Computed values

The (10-10) facet of Fe3Al2Si (P6_3/mmc) (12.4-Å-thick slab) was studied in HSE06 (remark: doubtful: it includes the strain energy of another functional's geometry), where its γ_surf equals 1.64 J m-2. The (100) facet of CaMgGa2Al (I-4m2) (4.2-Å-thick slab) was studied in r2SCAN+rVV10, where its DOS within ~0.2 eV of EF equals 0.435 states/eV per atom. Within HSE06, Ga replacing Cu (site 1 of 2) in D0a Cu3Al (1/24 substitution) is found to have a DOS within ~0.4 eV of EF of 0.248 states/eV per atom. Within r²SCAN, the (10-10) facet of BaPdAg2In4 (R-3m) (5.4-Å-thick slab) is found to have a γ_surf of 0.67 J m-2. Within SevenNet-0 (machine-learned potential), CaAgCu2Ni2 (Imm2) is found to have a bulk modulus B0 of 100 GPa. Within PBEsol, Sc2BiO (P4/nmm) (remark: without LO-TO splitting) is found to have an ω_max(Γ) of 428 1/cm. As measured, undoped SbSBr (Pnma) has an optical gap of 2.2 eV (approximate, light absorption). Within r²SCAN, a neutral Sb antisite on the S site in SbSBr (C2/m) (supercell of 36 atoms) is found to have a calculated largest gap near EF of 0.689 eV and a calculated energy gap between occupied and unoccupied states of 0.331 eV. CaMnFeSi2 (I-4m2) was studied in HISS, where its calculated bandgap energy equals 0.00 eV. Hf2Nb2CN2 (Imm2) was studied in PBEsol, where its V/N equals 12.6 A^3/atom. Within PET-OMAD-S (machine-learned potential), TiHfZr7 (P-6m2) is found to have a modulus of rigidity (Hill average) of 38.05 GPa, a Hill Young's modulus EH of 101.0 GPa, a max. Γ phonon freq. (computed cell) of 180.8 1/cm, an excess enthalpy over a mechanical mixture of P6/mmm TiZr8 and P6/mmm TiHf8 of -10.23 meV per atom, a Voigt-Reuss-Hill Poisson ratio ν_VRH of 0.326 and a polycrystalline P-wave velocity of 4.454 km/s. NaSrBi (P-62m) was studied in PBEsol, where its modulus of rigidity (Hill average) equals 20.62 GPa, its Hill Young's modulus EH equals 49.69 GPa, its elastic constant C11 equals 50.32 GPa, its elastic constant C12 equals 12.97 GPa and its elastic constant C13 equals 16.80 GPa. Ca substituting for Ba in Ba3MnN3 (P63/m) (1 in 12) was studied in PBEsol+DMFT, where its largest local d moment surviving at long times in the paramagnet equals 1.603 μB and its max. d-shell μ_inst equals 2.215 μB.